DFT results

With HSE06, we obtain for a neutral Ti vacancy (site 3 of 4) in Ti4GeSb7 (space group Pm) (24-atom cell, from the pure elements) (remark: doubtful: it includes the strain energy of another functional's geometry) a defect formation energy of 2.2 eV.